Calculations on monoclinic C₃BrN (space group No. 11) with BEEF-vdW yield a softest optical mode frequency at q = 0 (negative if unstable) of 30.62 1/cm. Calculations on rhombohedral Mg₂Zn₂S₃Te (space group No. 160) with BLYP yield a softest optical mode frequency at q = 0 (negative if unstable) of 26.25 1/cm. Calculations on cubic Ru₄NiPt₃P₄ (space group No. 215) with DFT (r2SCAN) yield a softest optical mode frequency at q = 0 (negative if unstable) of 70.29 1/cm. With MACE-MPA-0 (machine-learned potential), we obtain for rhombohedral Ga₃Al₂P₂Bi₃ (space group No. 160) a softest optical mode frequency at q = 0 (negative if unstable) of 22.37 1/cm.